First-principles data

RPBE//rev-vdW-DF2 run on PF* → F* + P* on Al/Ru-terminated RuAl(110) finished: forward activation barrier from the adsorbed reactant = 0.11 eV
HSE06-D3(BJ)//r2SCAN+rVV10 run on GaF3(01-12) at its sixfold site, reaction Ga(C2H5)* + F* + C2H6(g) → Ga(C2H5)2* + HF(g) at a top Ga atom (originally bonded to 6 F), 2.01 nm² cell (remark: not checked against measurements; a state may be metastable) finished: energy of reaction for ligand uptake = 2.31 eV
hybrid DFT (HSE06) run on hafnon (hafnium silicate), F_O–Ti_Hf, most stable geometry for each charge state (remark: the supercell may bias an open shell's anisotropy; not checked against measurements) finished: CTL (+1/0) referenced to the valence band edge, cell volume changed hydrostatically by -1.5% = 3.345 eV, CTL (+1/0) referenced to the valence band edge, cell volume changed hydrostatically by +1.5% = 3.133 eV, CTL (+1/0) referenced to the valence band edge, -2% in-plane biaxial strain on (001) = 3.490 eV, CTL (+1/0) referenced to the valence band edge, +2% in-plane biaxial strain on (001) = 3.006 eV, defect level E(+1/0) − E_v in the most stable orientation, uniaxially stressed along [100] to -1% strain = 3.291 eV, defect level E(+1/0) − E_v in the most stable orientation, uniaxially stressed along [100] to +1% strain = 3.176 eV
harmonic transition-state theory on r2SCAN+rVV10//rev-vdW-DF2 run on reaction Hf(CH3OH)(MeCp)2N* → Hf(MeCp)2N* + CH3OH* on Hf/N-terminated HfN(100) (remark: the same calculation in rev-vdW-DF2 missed its lab check on barriers; an adsorbate's ring lies on the surface, and has nearly left its metal) finished: log10 of the reverse reaction rate per site in s⁻¹ at unit coverages and 300 °C = 6.0
rev-vdW-DF2 with HSE06 band edges run on YAl3N4 (Cm), point defect Se_N, ordered-alloy cell, site 2a, Al coordination number 4, mean distance to these Al atoms 2.02 Å, with elemental reference states as the atomic chemical potentials (remark: not converged with the cell's size; not checked against measurements) finished: defect formation energy at mid-gap = -0.03 eV, stable charge state q at midgap E_F = 1 e
RPBE run on adsorbed Ta monomer at a type-B step (triangular microfacet) on Co(0001) finished: energy change on moving from the terrace to the foot of the step = -0.671 eV
PBEsol with a finer k-mesh on r2SCAN+rVV10 geometries run on wurtzite Al0.67Sc0.33N(0001) thin-film capacitor with its top and bottom Mo(110) electrodes shorted together, 8 cation planes thick, ordered alloy with zigzag chains of the rarer cation, bcc Mo strained to fit the film, abrupt single-domain model, with 1 N removed and 1 O added for each outermost cation at its top interface, polarized away from the top interface (remark: the same calculation in HSE06 missed its lab check) finished: electron injection barrier at the electrode from which the polarization points away = 0.76 eV, electron barrier height for polarization directed toward the interface = 1.20 eV, depth of the valence-band maximum below the electrode Fermi level (P away from the interface) = 2.16 eV, hole injection barrier at the electrode to which the polarization points = 1.72 eV
r2SCAN+rVV10 run on hydroxylated hexagonal La2O3(0001) with 10.0 × 10¹⁴ OH per cm², band of the O-H stretch of weakly hydrogen-bonded OH bonded to three La (the lower in wavenumber of 2 such; one mode per cell) at the reacting site before the step O-HfCl3* + H2O → O-HfCl2(OH)* + HCl (earlier: HfCl4 binds at O-H and loses Cl as HCl), 1.2 nm² surface cell (remark: one of several forms of this termination) finished: avg. bond length (stretching bonds) = 0.969 Å, Cartesian force constant of the bonded pair projected onto the bond axis = 46.7 eV/Å², hydrogen-bonding distance r(H···Cl) = 2.49 Å